DFT results

## Eu3 Lu2 O14 Sb3 (space group R$\bar{3}$m)
r2SCAN results
ΔH$_{f}$: -2.7 eV atom⁻¹

## Au3 Cs1 P2 Rb2 (space group R$\bar{3}$m)
r²SCAN+rVV10 results
ΔH$_{f}$: -0.6 eV atom⁻¹

## In1 Mg4 Sn3 Sr2 (space group P$\bar{4}$m2)
r2SCAN results
ΔH$_{f}$: -0.5 eV atom⁻¹

## Au1 Co2 La5 (space group I4/mcm)
r2SCAN results
ΔH$_{f}$: -0.2 eV atom⁻¹

## F5 O1 P1 Rb2 (space group I4mm)
r2SCAN results
ΔH$_{f}$: -2.8 eV atom⁻¹

## Ge4 Pd4 Sr3 (space group I$\bar{4}$3m)
r2SCAN results
ΔH$_{f}$: -0.7 eV atom⁻¹

## Mg1 P2 Zr1 (space group R$\bar{3}$m)
r2SCAN results
ΔH$_{f}$: -1.1 eV atom⁻¹

## LaCr$_{2}$CmO$_{6}$ (space group Pmc2$_{1}$)
r²SCAN+U results
ΔH$_{f}$: -3.1 eV atom⁻¹

## Co4 Si14 Tm5 (space group P2$_{1}$/c)
r2SCAN results
ΔH$_{f}$: -0.6 eV atom⁻¹

## Ag5 Ga5 Zn2 (space group C2/m)
r2SCAN results
ΔH$_{f}$: 0.1 eV atom⁻¹

## Ru3 Th7 (space group P6$_{3}$mc)
r2SCAN results
ΔH$_{f}$: -0.4 eV atom⁻¹
expt.: formation enthalpy -505.4 kJ/mol (hexagonal, 298 K)

## Ga3 In1 Ti5 (space group P6$_{3}$/mcm)
r2SCAN results
ΔH$_{f}$: -0.4 eV atom⁻¹

## In2 Ir3 Zr2 (space group R$\bar{3}$m)
r2SCAN results
ΔH$_{f}$: -0.7 eV atom⁻¹

## Mn1 P4 Si4 (space group P1)
r2SCAN results
ΔH$_{f}$: -0.2 eV atom⁻¹

## Ca2 Ir1 Mg1 O6 (space group P2$_{1}$/c)
r2SCAN results
ΔH$_{f}$: -2.3 eV atom⁻¹

## Ir2Si3 (space group P63/mmc)
r2SCAN results
ΔH$_{f}$: -0.6 eV atom⁻¹

## Br2 Cs2 I4 Nb1 (space group I4/mmm)
r²SCAN+rVV10 results
ΔH$_{f}$: -1.3 eV atom⁻¹

## Cs2AcNp2O7 (space group P21)
r²SCAN+U results
ΔH$_{f}$: -3.1 eV atom⁻¹

## κ-Hf$_{9}$Mo$_{4}$Si
r2SCAN results
ΔH$_{f}$: -0.2 eV atom⁻¹

## Co3 Ga2 Ta1 (space group P4/mmm)
r2SCAN results
ΔH$_{f}$: -0.2 eV atom⁻¹

## silver metavanadate (space group P2$_{1}$/m)
r2SCAN results
ΔH$_{f}$: -1.8 eV atom⁻¹

## Ag1 Sc1 Se2 (space group P$\bar{3}$m1)
r2SCAN results
ΔH$_{f}$: -1.3 eV atom⁻¹

## Hf5ZrIn6 (space group Immm)
r2SCAN results
ΔH$_{f}$: -0.3 eV atom⁻¹

## Ca2 Cu1 La2 O12 Ti3 (space group P4/mmm)
r2SCAN results
ΔH$_{f}$: -3.2 eV atom⁻¹

## O1 S1 Y1 (space group Cmce)
r2SCAN results
ΔH$_{f}$: -2.9 eV atom⁻¹

## Al1 Ti5 Zn4 (space group P4/mmm)
r2SCAN results
ΔH$_{f}$: -0.3 eV atom⁻¹

## barium zirconium selenide (space group Pm$\bar{3}$m)
r²SCAN+rVV10 results
ΔH$_{f}$: -1.9 eV atom⁻¹

## manganese(III) arsenate (space group Pnc2)
r²SCAN+U results
ΔH$_{f}$: -1.6 eV atom⁻¹

## KCmSiS$_{4}$ (space group P2$_{1}$)
r²SCAN+rVV10 results
ΔH$_{f}$: -1.6 eV atom⁻¹

## Co2 Sn7 Y3 (space group Cmmm)
r2SCAN results
ΔH$_{f}$: -0.4 eV atom⁻¹

## Br4 Li1 Mn1 Rb1 (space group P2$_{1}$/m)
r²SCAN+U+rVV10 results
ΔH$_{f}$: -1.6 eV atom⁻¹

## HfMnSb2 (space group P-3m1)
r2SCAN results
ΔH$_{f}$: -0.4 eV atom⁻¹